| compound | space group | case | theory | remark | result | lab value |
|---|---|---|---|---|---|---|
| Co3 Hf1 Zr2 | P-3m1 | - | HISS | - | density of states within about 0.4 eV of the Fermi level 0.303 states/eV per atom; spin polarisation near the Fermi level 51.59 % | - |
| paramontroseite vanadium(IV) oxide | - | point defect Y_V, substitution level 1/8 | DFT-PBEsol | - | density of states within about 0.4 eV of the Fermi level 0.477 states/eV per atom; spin polarisation near the Fermi level 80.17 %; net spin moment of the cell 6 μB; largest spin moment on one atom 0.837 μB | - |
| HfZrPtTe6 | P3m1 | neutral Zr vacancy, 36-atom cell | HSE06+D3(BJ) | - | density of states within about 0.4 eV of the Fermi level 0.269 states/eV per atom | - |
| La2 Mg1 Sn8 | Cmmm | point defect Sb_Sn (site 2 of 3), substitution level 1/24 | DFT-HSE06 | - | density of states within about 0.4 eV of the Fermi level 0.453 states/eV per atom | - |
| As1 Hf2 Ni9 | P4/mmm | point defect Mo_Hf, substitution level 1/8 | DFT-r2SCAN | - | density of states within about 0.4 eV of the Fermi level 0.529 states/eV per atom | - |
| Ge1 Mn3 | P6_3/mmc | point defect Sb_Ge, substitution level 1/6 | DFT-PBEsol | - | density of states within about 0.4 eV of the Fermi level 1.173 states/eV per atom; spin polarisation near the Fermi level 35.66 %; net spin moment of the cell 27.42 μB; largest spin moment on one atom 1.567 μB | - |
| RhPd3 | Pm-3m | neutral C interstitial, 32-atom cell | HSE12s | - | density of states within about 0.4 eV of the Fermi level 0.973 states/eV per atom | - |
| Ga4 Pd3 Y1 | P4/mmm | point defect Zn_Ga, substitution level 1/16 | DFT-r2SCAN | - | density of states within about 0.4 eV of the Fermi level 0.454 states/eV per atom | - |
| Ge6 Ir7 Sc4 | Im-3m | - | DFT-PBEsol | - | density of states within about 0.4 eV of the Fermi level 0.408 states/eV per atom | - |
| Ge1 In1 Pd5 | P4/mmm | neutral point defect V_Ge, 28-atom supercell | r2SCAN+rVV10 | - | density of states within about 0.4 eV of the Fermi level 0.480 states/eV per atom | - |
| Rh2 Sn1 Ti1 | I4/mmm | point defect Mn_Ti, substitution level 1/8 | optPBE-vdW | - | density of states within about 0.4 eV of the Fermi level 0.571 states/eV per atom; spin polarisation near the Fermi level 5.04 %; net spin moment of the cell 4.406 μB; largest spin moment on one atom 3.706 μB | - |
| B2 MnPd | - | - | SCAN | not the ground state | density of states within about 0.4 eV of the Fermi level 0.424 states/eV per atom; spin polarisation near the Fermi level -32.04 %; largest spin moment on one atom 4.152 μB | MnPd (CuAuI type, P4/mmm): ordered moment 4.4 μB (for Mn, 298 K, neutron diffraction) |
| Ba3 O6 Ti2 | I4/mmm | - | DFT-PBEsol | - | density of states within about 0.4 eV of the Fermi level 0.424 states/eV per atom | - |
| PdAu2Al6 | C2/m | neutral Au vacancy, 45-atom cell | DFT (LDA) | - | density of states within about 0.4 eV of the Fermi level 0.334 states/eV per atom | - |
| Ag1 Ba2 N1 Rh1 | P4/mmm | point defect Mn_Ag, substitution level 1/6 | DFT-HSE06 | - | density of states within about 0.4 eV of the Fermi level 0.363 states/eV per atom; spin polarisation near the Fermi level -4.65 %; net spin moment of the cell 5.066 μB; largest spin moment on one atom 5.067 μB | - |
| Pd15WAl32 | Im-3m | - | DFT-HSE06 | doubtful | density of states within about 0.4 eV of the Fermi level 0.311 states/eV per atom | - |
| ZrMn2Pd9 | P4/mmm | - | mBEEF | - | density of states within about 0.4 eV of the Fermi level 0.650 states/eV per atom; spin polarisation near the Fermi level -5.59 %; largest spin moment on one atom 4.165 μB | - |
| Sc2Au2Zn3 | C2/m | neutral Sc vacancy, 28-atom cell | DFT-HSE06 | - | density of states within about 0.4 eV of the Fermi level 0.425 states/eV per atom | - |
| Pd1 Rh2 Se4 | I4_1/amd | neutral point defect V_Pd, 28-atom supercell | DFT-HSE06 | - | density of states within about 0.4 eV of the Fermi level 0.405 states/eV per atom | - |
| Au2 In1 Zn2 | I4/mmm | - | TM | - | density of states within about 0.4 eV of the Fermi level 0.329 states/eV per atom | - |
| Ga2 Ir1 | P-62m | point defect Sn_Ga (12-fold site), substitution level 1/18 | BEEF-vdW | - | density of states within about 0.4 eV of the Fermi level 0.312 states/eV per atom | - |
| TaMnNiRh5 | Pmmm | - | DFT-PBEsol | - | density of states within about 0.4 eV of the Fermi level 0.958 states/eV per atom; spin polarisation near the Fermi level 24.48 %; largest spin moment on one atom 3.188 μB; energy of mixing from TaMnRh6 and TaMnNi6 in the P4/mmm structure 7.165 meV/atom | - |
| Co1 Ge1 Mn2 | F-43m | point defect Pd_Ge, substitution level 1/8 | DFT-PBEsol | doubtful | density of states within about 0.4 eV of the Fermi level 0.828 states/eV per atom; spin polarisation near the Fermi level 40.49 %; net spin moment of the cell 20.14 μB; largest spin moment on one atom 2.706 μB | - |
| Nb6 S8 Sn1 | P-3 | - | DFT (LDA) | - | density of states within about 0.4 eV of the Fermi level 0.361 states/eV per atom | - |